{"compound": "V(SO₄)₂ (vanadium(IV) sulfate)", "space_group": "P1", "method": "r2SCAN+U", "average Bader volume of V [Å3]": 7.0, "average Bader volume of S [Å3]": 3.6, "average Bader volume of O [Å3]": 15.0}